Compound; Symmetry; System; Method; Remark; Result
Co8Ni3; C2/m; -; PBEsol+DMFT; -; "largest long-lived d-shell local moment in the paramagnetic state 0.936 Bohr magnetons; largest instantaneous d-electron local moment 1.661 Bohr magnetons; quasiparticle mass renormalization 2.508"
CoPt₄Ni₄; I4/mmm, #139; (100) facet, 15.8 Å film; r2SCAN; -; WF 4.77 eV
MnPt₂Cu₆; C2/m, #12; (001) facet, 11.1 Å film; r2SCAN; not the ground state; surface formation energy 1.71 J/m^2
ErSeO₃Cl; Pnma, #62; (010) facet, 6.9 Å film; HSEsol; -; net magnetization 0.50 μB/atom